Relaxed structures from a DFT study of these cases:
- an O vacancy with 2 N in place of 2 O beside it near the interface of amorphous Al2O3 on amorphous InGaZnO4
- an O vacancy near the interface of amorphous Al2O3 on amorphous InGaZnO4

They can include metastable forms and reference structures, such as a clean host or a free molecule. Learned potentials proposed many of the starting structures, and made any amorphous part.

A periodic cell (Al52Ga20In20N2O155Zn20, charge +6, net moment 2 μB), relaxed in HSE06:
269
Lattice="11 0 0 0 11 0 0 0 25.6374" pbc="T T T"
O 7.629 9.513 0.197
O 0.335 9.934 0.197
Ga 8.327 3.689 0.305
Zn 6.987 0.313 0.496
In 2.611 3.929 0.555
Zn 3.62 0.545 0.671
O 5.712 7.241 0.651
In 9.474 9.065 0.94
O 9.078 5.235 1.017
Ga 5.723 5.33 1.03
In 0.019 6.125 1.1
In 3.618 7.512 1.051
O 1.461 7.729 1.106
O 5.905 3.215 1.2
O 3.883 5.383 1.385
Zn 10.936 2.892 1.617
O 0.478 0.977 1.74
O 3.202 2.169 1.737
O 9.04 2.584 1.655
Zn 1.488 9.649 1.796
O 3.35 9.957 1.79
O 0.967 4.436 2.135
O 5.981 0.287 2.206
O 9.676 7.497 2.391
O 8.97 10.456 2.465
Ga 5.75 2.07 2.567
O 6.393 5.601 2.8
Zn 8.456 5.746 2.813
Ga 10.485 0.277 3.082
O 4.285 7.761 3.088
Ga 2.828 1.939 3.501
O 0.467 9.683 3.491
Zn 8.782 2.747 3.553
O 1.005 6.639 3.691
In 4.043 9.83 3.742
In 7.414 10.803 3.749
Zn 4.887 4.68 3.78
Ga 10.713 7.934 3.841
Ga 1.298 4.794 3.948
O 7.071 1.916 3.972
O 4.593 2.591 3.973
Zn 2.83 7.047 4.147
O 9.284 4.479 4.159
In 6.037 7.368 4.159
O 1.563 2.934 4.304
O 10.036 1.319 4.522
O 2.858 0.42 4.596
O 3.166 5.13 4.576
O 5.926 9.582 4.593
O 7.923 6.946 4.831
O 2.837 8.688 5.205
Zn 1.41 9.984 5.208
O 6.194 4.313 5.31
Ga 5.824 2.515 5.482
Zn 0.146 2.776 5.62
O 10.509 8.137 5.63
O 8.28 10.134 5.641
In 8.263 5.04 5.812
O 0.778 4.811 5.859
O 5.167 6.952 5.984
In 9.606 0.439 6.546
In 2.688 4.098 6.46
In 8.613 8.104 6.486
O 6.712 1.389 6.602
Zn 0.217 6.494 6.603
Zn 2.993 0.968 6.701
In 6.354 10.323 6.726
O 4.293 2.674 6.828
O 0.526 10.599 6.791
Zn 5.607 5.324 6.936
O 9.771 2.531 7.009
In 3.528 7.706 6.974
O 4.271 10.401 7.048
O 1.598 2.394 7.165
O 9.365 6.22 7.258
O 7.298 4.525 7.647
O 1.496 7.586 7.581
O 3.73 5.469 7.714
O 7.062 8.652 7.728
Ga 0.714 9.198 7.988
In 7.869 2.492 8.146
O 8.518 0.463 8.402
Ga 4.534 2.393 8.685
In 0.135 2.787 8.695
Zn 8.557 5.422 8.918
O 4.2 8.137 8.883
O 10.133 9.105 8.941
Ga 3.997 10.074 8.859
O 3.51 0.931 9.139
O 2.052 9.766 9.163
O 6.214 2.315 9.342
O 9.244 3.57 9.536
Ga 4.035 5.493 9.537
In 6.323 7.942 9.567
O 3.976 3.665 9.915
O 5.788 5.913 9.921
O 5.6 9.987 9.926
O 1.281 3.959 9.972
O 8.272 6.987 10.04
O 10.974 1.182 10.066
In 9.423 10.813 10.14
Zn 1.827 0.358 10.244
Ga 9.829 7.879 10.338
Zn 2.232 8.143 10.319
Zn 6.237 0.768 10.367
O 0.474 7.198 10.686
O 3.118 6.427 10.857
Ga 2.607 3.146 11.031
O 8.041 0.992 11.388
Zn 6.476 4.907 11.409
In 9.413 2.808 11.498
In 1.113 5.463 11.511
O 9.46 9.235 11.617
O 2.221 1.516 11.722
O 2.789 9.51 11.688
Zn 4.673 9.875 11.801
O 5.633 8.071 12.139
O 5.362 0.624 12.167
O 7.85 3.983 12.313
O 10.625 4.3 12.364
Ga 4.266 6.717 12.351
O 2.549 4.233 12.493
O 5.214 5.245 12.845
Ga 6.997 0.626 12.882
O 10.185 1.395 12.977
Ga 1.081 1.363 13.115
Ga 9.739 8.815 13.402
Ga 2.186 9.145 13.38
O 3.142 7.45 13.562
Ga 6.725 8.188 13.641
O 0.497 8.227 13.653
Zn 3.893 4.153 13.877
O 8.431 7.524 13.936
Al 7.911 4.043 14.039
Al 0.052 4.103 14.035
N 7.023 10.111 13.992
O 1.44 10.829 14.005
O 6.829 2.398 14.155
N 5.595 2.62 14.435
O 0.987 2.67 14.412
O 0.981 5.553 14.413
O 9.464 3.678 14.825
O 9.535 10.005 14.807
In 9.823 1.061 15.016
O 7.307 5.384 14.954
Al 0.644 7.162 15.045
O 3.182 9.361 15.063
O 5.718 7.641 15.169
O 4.014 5.805 15.349
Al 3.701 7.653 15.32
O 3.017 3.615 15.726
Al 5.748 5.832 15.721
Al 2.081 10.574 15.696
Al 8.51 6.665 15.838
Al 7.205 10.248 15.839
Al 2.198 5.253 15.893
O 10.166 7.428 15.952
Al 1.423 2.634 16.183
O 2.036 7.072 16.151
O 8.13 0.613 16.276
O 2.349 1.162 16.308
O 8.029 8.73 16.416
Al 9.892 9.137 16.444
O 0.592 9.815 16.408
O 0.673 4.336 16.548
O 10.66 1.999 16.629
O 5.716 9.868 16.727
Al 9.826 3.694 16.775
O 5.655 4.452 16.908
O 8.988 5.29 16.992
Al 6.364 8.199 17.047
Al 4.055 3.815 17.177
O 6.916 6.525 17.155
O 8.069 3.013 17.268
O 4.233 7.838 17.276
Al 7.34 4.59 17.532
O 2.851 10.309 17.644
O 2.816 5.161 17.755
Al 4.353 9.54 17.815
Al 7.917 1.383 17.856
O 4.295 2.331 18.02
Al 2.738 1.207 18.147
O 1.621 2.65 18.126
Al 2.829 6.989 18.126
Al 1.151 9.72 18.093
O 10.188 9.199 18.399
Al 1.154 4.381 18.497
O 6.497 0.657 18.621
O 10.307 3.601 18.587
O 1.47 8.076 18.581
Al 10.933 1.887 18.727
O 9.353 0.946 18.805
O 0.213 5.847 18.849
O 6.722 8.503 18.783
O 0.92 0.283 18.864
Al 10.799 7.522 19.153
O 7.577 4.964 19.261
Al 9.524 5.141 19.267
Al 7.343 6.875 19.263
O 9.085 6.966 19.392
Al 5.19 1.689 19.464
O 4.613 9.504 19.607
Al 9.536 10.401 19.628
O 3.452 1.001 19.822
O 3.557 6.822 19.768
Al 6.425 10.079 19.823
O 1.923 4.324 20.235
O 6.068 2.957 20.441
O 6.017 6.476 20.39
O 0.499 1.978 20.494
O 8.059 10.227 20.483
Al 1.02 0.264 20.746
Al 4.899 7.869 20.664
Al 6.151 4.734 20.85
O 2.191 9.882 20.838
O 5.641 0.506 20.873
Al 3.002 5.573 20.869
Al 3.863 10.645 20.912
O 9.813 4.744 20.97
O 0.207 7.558 20.977
O 10.539 10.32 21.038
Al 1.408 3.102 21.425
O 6.213 8.919 21.438
O 4.356 4.681 21.616
Al 6.631 1.783 21.825
Al 1.815 8.367 21.789
Al 0.065 5.735 21.859
O 1.769 6.444 21.889
O 3.668 8.196 21.983
Al 7.641 9.697 22.128
O 8.303 2.401 22.211
O 7.219 4.923 22.317
Al 8.867 4.215 22.396
O 1.037 0.495 22.545
O 2.752 2.498 22.464
O 0.616 4.108 22.628
O 3.917 10.987 22.721
Al 4.151 3.475 22.931
Al 10.653 10.274 22.869
O 7.044 0.182 23
O 9.107 9.106 22.957
O 5.641 2.533 23.112
O 9.814 5.994 23.075
O 0.844 8.905 23.244
Al 2.518 0.906 23.299
Al 4.227 7.937 23.623
Al 6.626 5.795 23.749
O 5.068 6.452 23.655
Al 5.396 10.871 23.696
Al 8.762 1.752 23.814
Al 9.304 7.5 23.754
O 9.399 3.557 24.137
O 10.033 0.548 24.16
O 7.625 7.197 24.224
O 5.42 9.169 24.215
Al 0.179 3.947 24.313
O 4.066 3.521 24.708
O 2.901 8.101 24.75
O 2.216 0.578 24.962
Al 5.733 2.708 25.006
Al 1.113 8.424 24.983
O 7.555 2.019 25.116
O 6.714 4.621 25.115
O 5.23 0.866 25.168
O 1.091 5.151 25.193
O 10.356 7.678 25.172
Al 6.589 8.268 25.198
O 0.61 2.59 25.348
Al 0.504 0.766 25.485

A periodic cell (Al52Ga20In20N2O155Zn20, charge +4, net moment 2 μB), relaxed in HSE06:
269
Lattice="11 0 0 0 11 0 0 0 25.6374" pbc="T T T"
O 7.626 9.507 0.191
O 0.339 9.94 0.199
Ga 8.343 3.71 0.295
Zn 6.984 0.305 0.479
In 2.618 3.929 0.545
Zn 3.619 0.558 0.662
O 5.734 7.252 0.653
In 9.475 9.068 0.924
Ga 5.732 5.34 1.019
O 9.08 5.255 1.034
In 3.634 7.518 1.024
In 0.025 6.138 1.092
O 1.473 7.734 1.095
O 5.911 3.22 1.203
O 3.89 5.392 1.363
Zn 10.94 2.897 1.616
O 0.47 0.982 1.74
O 3.19 2.173 1.742
O 9.041 2.604 1.66
Zn 1.496 9.645 1.789
O 3.352 9.984 1.799
O 0.966 4.441 2.138
O 6.004 0.289 2.208
O 9.685 7.512 2.391
O 8.98 10.448 2.475
Ga 5.778 2.071 2.567
O 6.394 5.599 2.8
Zn 8.464 5.75 2.826
Ga 10.494 0.274 3.089
O 4.293 7.766 3.07
Ga 2.836 1.934 3.511
O 0.484 9.686 3.496
Zn 8.797 2.741 3.559
O 1.009 6.641 3.687
In 4.052 9.831 3.745
Zn 4.903 4.675 3.791
Ga 10.723 7.941 3.841
In 7.427 10.8 3.763
Ga 1.297 4.789 3.945
O 7.085 1.913 3.984
O 4.606 2.584 3.965
Zn 2.842 7.038 4.124
In 6.046 7.37 4.147
O 9.288 4.475 4.167
O 1.564 2.926 4.312
O 10.046 1.309 4.537
O 2.87 0.418 4.611
O 3.168 5.122 4.56
O 5.94 9.571 4.59
O 7.929 6.934 4.834
O 2.84 8.676 5.181
Zn 1.43 9.988 5.215
O 6.195 4.299 5.323
Ga 5.813 2.501 5.492
Zn 0.155 2.774 5.649
O 10.504 8.133 5.628
O 8.29 10.128 5.661
O 0.777 4.813 5.846
In 8.268 5.028 5.822
O 5.17 6.933 5.96
In 2.688 4.101 6.456
In 8.619 8.088 6.502
In 9.626 0.427 6.577
O 6.692 1.371 6.611
Zn 0.224 6.493 6.601
Zn 2.972 0.94 6.795
O 4.276 2.662 6.805
In 6.372 10.302 6.766
O 0.552 10.587 6.81
O 9.766 2.526 7.03
Zn 5.616 5.325 6.956
In 3.553 7.726 6.963
O 4.276 10.299 7.038
O 1.58 2.426 7.194
O 9.379 6.202 7.267
O 7.313 4.516 7.649
O 1.512 7.583 7.553
O 3.731 5.469 7.7
O 7.07 8.613 7.747
Ga 0.723 9.177 8.013
In 7.868 2.476 8.163
O 8.497 0.435 8.401
Ga 4.502 2.401 8.67
In 0.125 2.803 8.748
Zn 8.564 5.407 8.939
O 4.235 8.079 8.885
Ga 4.008 10.015 8.863
O 3.471 0.903 9.006
O 10.149 9.074 8.969
O 2.08 9.705 9.18
O 6.18 2.348 9.317
Ga 4.01 5.51 9.536
O 9.213 3.538 9.581
In 6.327 7.92 9.621
O 3.88 3.665 9.856
O 5.791 5.865 9.883
O 5.608 9.992 9.895
O 0.007 1.098 9.968
O 1.174 3.989 10.085
O 8.284 6.969 10.062
Zn 1.838 0.33 10.221
In 9.409 10.812 10.17
Zn 6.232 0.794 10.339
Ga 9.84 7.865 10.395
Zn 2.195 8.11 10.393
O 0.467 7.143 10.75
O 3.118 6.415 10.882
Ga 2.551 3.167 11.036
O 8.007 0.981 11.362
Zn 6.471 4.902 11.4
In 9.386 2.822 11.581
O 9.454 9.238 11.634
O 2.194 1.51 11.681
O 2.804 9.512 11.688
In 1.088 5.477 11.767
Zn 4.691 9.879 11.821
O 5.319 0.674 12.075
O 5.649 8.045 12.072
O 7.812 3.98 12.34
Ga 4.282 6.715 12.357
O 2.611 4.207 12.515
O 10.592 4.257 12.519
Ga 6.932 0.449 12.832
O 5.237 5.253 12.842
O 10.172 1.304 12.921
Ga 1.06 1.328 13.086
Ga 2.201 9.163 13.389
Ga 9.675 8.882 13.457
O 3.163 7.467 13.558
Ga 6.721 8.233 13.632
O 0.487 8.279 13.609
Zn 3.962 4.093 13.876
O 8.442 7.492 13.934
N 7.027 10.048 13.937
O 1.51 10.839 14.004
Al 7.825 4.031 14.072
O 6.698 2.487 14.225
Al 0.033 4.105 14.232
O 1.016 5.621 14.236
O 0.946 2.598 14.388
N 5.461 2.659 14.434
O 9.361 3.555 14.839
O 9.684 10.021 14.904
In 9.754 1.091 14.992
O 7.284 5.397 14.992
Al 0.66 7.196 14.977
O 3.212 9.36 15.076
O 5.718 7.619 15.181
O 4.004 5.79 15.349
Al 3.707 7.652 15.335
O 2.973 3.613 15.727
Al 7.213 10.208 15.711
Al 2.111 10.572 15.708
Al 2.193 5.263 15.84
Al 5.728 5.842 15.763
Al 8.533 6.713 15.778
O 10.207 7.413 15.924
O 2.021 7.061 16.102
O 8.069 0.604 16.24
Al 1.394 2.617 16.151
O 0.537 4.31 16.21
O 2.335 1.163 16.332
O 8.06 8.662 16.376
O 0.688 9.754 16.442
Al 9.975 9.12 16.472
O 10.636 1.974 16.645
O 5.751 9.846 16.713
Al 9.774 3.678 16.76
O 5.617 4.429 16.918
O 8.95 5.295 16.963
Al 6.412 8.208 17.038
Al 4.009 3.801 17.179
O 6.838 6.509 17.244
O 8.044 3.007 17.292
O 4.193 7.825 17.287
Al 7.312 4.591 17.534
O 2.735 5.154 17.736
O 2.903 10.337 17.676
Al 7.876 1.356 17.826
Al 4.388 9.528 17.8
O 4.259 2.341 18.064
O 1.607 2.724 18.076
Al 1.212 9.722 18.126
Al 2.712 1.216 18.169
Al 2.818 6.976 18.168
O 10.212 9.225 18.406
O 10.329 3.636 18.543
O 6.461 0.656 18.626
Al 1.182 4.398 18.636
O 1.492 8.077 18.6
Al 10.909 1.898 18.669
O 0.949 0.327 18.824
O 9.331 0.95 18.778
O 0.226 5.868 18.774
O 6.729 8.533 18.779
Al 9.529 5.182 19.212
Al 7.326 6.875 19.206
Al 10.807 7.538 19.227
O 7.569 4.943 19.27
O 9.066 6.971 19.288
Al 5.17 1.682 19.497
O 4.613 9.495 19.608
Al 9.526 10.413 19.615
O 3.551 6.786 19.806
Al 6.415 10.09 19.825
O 3.422 0.999 19.866
O 1.941 4.351 20.306
O 0.513 2.016 20.442
O 6.087 2.948 20.447
O 6.033 6.485 20.377
O 8.052 10.245 20.474
Al 1.027 0.297 20.719
Al 4.909 7.869 20.657
Al 6.214 4.738 20.824
O 2.135 9.862 20.809
O 5.64 0.505 20.891
O 9.86 4.834 20.915
Al 3.816 10.589 20.918
Al 3.026 5.595 21.005
O 0.179 7.568 20.955
O 10.512 10.425 21.03
O 6.227 8.92 21.445
Al 1.369 3.109 21.46
O 4.425 4.677 21.639
Al 1.731 8.26 21.723
Al 6.667 1.795 21.818
Al 0.13 5.882 21.8
O 3.672 8.262 21.944
O 1.889 6.371 22.107
Al 7.652 9.711 22.117
O 8.344 2.436 22.216
O 7.277 4.939 22.305
Al 8.977 4.292 22.379
O 1.047 0.539 22.521
O 2.742 2.541 22.494
O 0.483 4.054 22.62
O 3.906 0 22.72
Al 10.668 10.294 22.837
Al 4.178 3.475 22.93
O 7.065 0.199 22.997
O 9.115 9.135 22.957
O 5.66 2.518 23.118
O 9.845 6.002 23.06
O 0.841 8.923 23.231
Al 2.52 0.928 23.293
Al 4.214 7.975 23.582
Al 6.65 5.806 23.721
O 5.107 6.515 23.654
Al 9.331 7.517 23.721
Al 5.402 10.896 23.669
Al 8.779 1.784 23.816
O 10.052 0.574 24.162
O 9.39 3.583 24.196
O 7.654 7.204 24.211
O 5.423 9.196 24.201
Al 0.176 3.96 24.32
O 4.09 3.525 24.711
O 2.917 8.141 24.751
O 2.213 0.588 24.956
Al 5.751 2.708 25.005
Al 1.122 8.439 24.956
O 7.561 2.019 25.122
O 6.718 4.636 25.108
O 5.232 0.869 25.166
O 1.101 5.153 25.2
O 10.366 7.684 25.162
Al 6.587 8.265 25.161
O 0.625 2.603 25.359
Al 0.501 0.775 25.477
